Calculated properties

crystal & symmetry & system & theory & remark & result \\
\hline
CaC2-type BaO$_2$ (001) surface & - & d$_{slab}$ = 6.8 Å & optB86b-vdW & - & EA 2.0 eV \\
Ba1 O6 Sb1 Sr1 V1 & Pm & - & HSEsol & - & largest on-site spin moment 0.521 μB \\
Al4 Ga1 Sb5 (100) surface & Imm2 & d$_{slab}$ = 6.5 Å & SCAN & - & EA 4.8 eV \\
Si1 Ti1 (010) surface & Cmmm & d$_{slab}$ = 6.2 Å & GGA-PBEsol & - & electronic DOS in a window of about ±0.2 eV centered on the Fermi energy 0.751 states/eV per atom \\
Al6 Zn1 & R$\bar{3}$m & neutral aluminum-site vacancy (V$_{\mathrm{Al}}$) (site 2 of 3), 28-atom cell, Al-rich growth conditions & GGA-PBE & - & energy of formation 0.8 eV \\
D019 Mg$_3$Sn (0001) surface & - & d$_{slab}$ = 5.1 Å & LDA & - & mean distance to the closest neighbouring atom 3.082 Å; slab thickness between the outermost nuclei 2.645 Å; shortest interatomic contact 3.076 Å \\
O4 Si1 Sn1 (110) surface & I4$_1$/amd & d$_{slab}$ = 7.0 Å & GGA-PBE & - & mean distance to the closest neighbouring atom 1.748 Å; slab thickness between the outermost nuclei 6.631 Å; shortest interatomic contact 1.652 Å \\
Cu3 Ni1 (110) surface & Pmmm & d$_{slab}$ = 4.1 Å & GGA-PBE & - & mean distance to the closest neighbouring atom 2.472 Å; slab thickness between the outermost nuclei 2.111 Å; shortest interatomic contact 2.372 Å \\
tistarite (Ti$_2$O$_3$) & - & (0001) face, d$_{slab}$ = 9.3 Å & GGA-PBEsol & - & mean distance to the closest neighbouring atom 1.927 Å; slab thickness between the outermost nuclei 7.910 Å; shortest interatomic contact 1.819 Å \\
Al1 Ga2 N3 & Cmc2$_1$ & - & GGA-PBEsol & - & length of lattice vector a 3.158 Å; lattice constant b 16.40 Å; unit-cell parameter c 5.127 Å \\
CdI2-type HfSe$_2$ & - & sheet, 3 monolayers & LDA & - & EA 5.3 eV \\
Mo1 S4 Sn1 & Pmmn & sheet, 1 monolayer & GGA-PBE & - & computed bandgap 0.0 eV \\
Al5 In1 N6 & P3m1 & magnesium dopant on an aluminum site (Mg$_{\mathrm{Al}}$) (site 5 of 5), with 6.67% magnesium & PBE0 & doubtful: the moment doesn't fit the electron count, so bands are partly filled on this k-mesh & computed maximum bandgap in the neighbourhood of the Fermi energy 2.551 eV; computed energy gap between occupied and unoccupied states 0.000 eV; net spin magnetization integrated over the cell 0.778 μB; largest on-site spin moment 0.198 μB \\
Si4 Ti1 W1 (110) surface & F222 & d$_{slab}$ = 8.1 Å & MACE-MPA-0 (machine-learned potential) & - & surface energy σ 2.4 J m-2 \\
In2SeS & Pmn21 & - & r2SCAN+D3(BJ)-ATM & - & CBM effective mass 0.29 mₑ \\
S1 Sb2 Se1 Te1 & R3m & - & PBE+D3(BJ) & - & CBM effective mass 0.12 mₑ \\
Hf3 S1 Se3 Te4 Zr1 & Cm & - & PBE+D3(BJ) & - & volume per atom 26 Å³/atom \\
L12 TiPt$_3$ & Pm$\bar{3}$m & - & GGA-PBEsol & doubtful & electronic DOS in a window of about ±0.2 eV centered on the Fermi energy 0.367 states/eV per atom \\
Ti2CN & R-3m & W substituting for Ti (next to 6 N), 25% W & r²SCAN & - & length of lattice vector a 3.022 Å; unit-cell parameter c 30.29 Å; average distance from the dopant site to its 6 nearest neighbors 2.174 Å; lattice volume change on a per-atom basis 1.358 % \\
Bi2 In1 Sb1 Te6 & Cm & sheet, 1 monolayer & PBE+D3(BJ) & doubtful & EA 4.5 eV \\
epsilon-CoSi (001) surface & - & d$_{slab}$ = 17.7 Å & GGA-PBE & - & surface energy σ 1.9 J m-2 \\
TiGeSi & F222 & (110) surface, 4.3 Å film & GGA-PBE & - & electronic DOS in a window of about ±0.2 eV centered on the Fermi energy 0.535 states/eV per atom \\
Al2 Co1 Cu1 & P4/mmm & - & PET-OMat-S (machine-learned potential) & - & volume per atom 12 Å³/atom \\
NiCu2Li & P4/mmm & - & LDA & - & length of lattice vector a 3.512 Å; unit-cell parameter c 3.415 Å \\